ωB97M-V/SMD//B3LYP-D4 gives the first transition state in the aqueous oxidation of the Si-Ge bond of Si(GeH3)(OH)2-GeH3 (a cluster model of SiGe) by H2O2 with HCl (3 further explicit waters, etchant at 1 mol/L, its parts already together, multistep oxidation; at this point: Si-O forms and H transfer) a Si-Ge Wiberg bond order (bond to the leaving group) of 0.90, an intrinsic atomic orbital charge on the central Si of 1.09 e, an intrinsic atomic orbital charge on the leaving Ge of 0.17 e and a Si-O Wiberg bond order (forming bond) of 0.45.